Computed values

crystal; symmetry; system; theory; remark; result
K4HClBr2; P2/m; S substituting for Cl, 1 in 4; PBEsol; -; net μ_spin per cell 1 μ_B
TaW5Mo2; Pbam; neutral W vacancy (site 3 of 3), 32-atom cell; TM; -; DOS within ~0.4 eV of E_F 0.516 states/eV per atom
Cr2 N5 W3; P-6m2; substitutional vanadium on the tungsten site (site 2 of 2), 1 in 12; HSE06; doubtful: the cell isn't fully relaxed; DOS within ~0.4 eV of E_F 0.442 states/eV per atom
Ti2As; I4/mmm; (001) surface, 21.1 Å film; r2SCAN; -; vacuum work function 3.12 eV
LaRuCo2; R3m; -; AM05; doubtful: it includes the strain energy of another functional's geometry; formation enthalpy 0.12 eV/atom
Hf1 Pd2 Pt1; P4/mmm; -; PBEsol; -; "DOS within ~0.4 eV of E_F 0.344 states/eV per atom; polycrystalline shear modulus in the Voigt-Reuss-Hill approximation 103.7 GPa; polycrystalline Young's modulus (Hill) 269.1 GPa; C11 328.9 GPa; C12 180.4 GPa; C13 163.7 GPa"
Cd1 Pb1 Se4 Sn2; P2/m; substitutional bromine on the selenium site (BrSe) (next to 1 Cd, 2 Pb and 3 Sn), 1 in 16; vdW-DF3-opt2; -; calculated energy of the lowest unoccupied state relative to the highest occupied state 0.000 eV
L10 VPt (1 1 0) surface; -; 5.7 Å film; WC; doubtful: it includes the strain energy of another functional's geometry; surface energy per unit area 2.93 J m⁻²
Cu1 In4 (0 0 1) surface; P4/nbm; 5.8 Å film; PBEsol; -; "mean nearest-neighbour (NN) spacing 2.728 Å; film thickness (nucleus to nucleus) 2.908 Å; shortest nearest-neighbor distance 2.728 Å"
Mg2Cd3HgTe6; P-4m2; Bi substituting for Mg, 1 in 8; HSE06; -; "calculated widest band gap in the vicinity of the Fermi level 1.186 eV; calculated energy of the lowest unoccupied state relative to the highest occupied state 0.000 eV"
Cd5 S1 Se7 Zn3; R3m; -; r2SCAN; -; "cell length a 4.177 Å; c lattice constant 82.73 Å"
Ca1 Cu1 Ru1 Sr1 Zn6; Cm; -; PET-OMat-S (machine-learned potential); -; bulk modulus K 57 GPa